Simulation summary

crystal, symmetry, case, theory, remark, formation energy from the elements [eV/atom], observed
ordered Cd0.25Hg0.75S, "P-43m, #215", -, revTPSS, doubtful: it includes the strain energy of another functional's geometry, -0.20, -
Sn2W, "Fddd, #70", -, SevenNet-0 (machine-learned potential), -, 0.21, -
PtRu9, "P-6m2, #187", -, PET-OMat-S (machine-learned potential), -, 0.00, -
NiV, "P4/mmm, #123", -, DFT-LDA, doubtful: it includes the strain energy of another functional's geometry, -0.21, -
BaSrHf2O6, Fm-3m, -, DFT-LDA, -, -3.80, -
C5H9Br4Hg2NO2, "P1, #1", -, DFT-LDA, doubtful: it includes the strain energy of another functional's geometry, -0.55, -
Li2CuTaSe2S2, Fmm2, -, DFT (PBEsol), -, -0.83, -
W2Mo2STe7, P3m1, -, rev-vdW-DF2, -, -0.20, -
NiPd3Te6, R3m, -, DFT-LDA, doubtful: it includes the strain energy of another functional's geometry, -0.24, -
AlIrLu, "P-62m, #189", -, DFT-LDA, -, -0.95, -
SbAlCl6, "C2/m, #12", -, r2SCAN+rVV10, doubtful: it includes the strain energy of another functional's geometry, -1.41, -
InCo6Mn5, "Cmmm, #65", -, r2SCAN meta-GGA, doubtful: it includes the strain energy of another functional's geometry, -0.07, -
NiY5Te4, "I4/m, #87", -, DFT (PBEsol), -, -1.17, -
Ba3N2, P-3m1, -, r2SCAN+D3(BJ)-ATM, -, -0.58, Ba3N2 (phase not stated): formation enthalpy -86.9 kcal/mol (298 K)
In2AgAu9, "I4/mmm, #139", "I4/mmm ordered phase, 67% dissimilar pairs", vdW-DF2, doubtful: it includes the strain energy of another functional's geometry, 0.10, -
CuUBa2O6, "Fm-3m, #225", -, SOGGA11, -, -2.05, -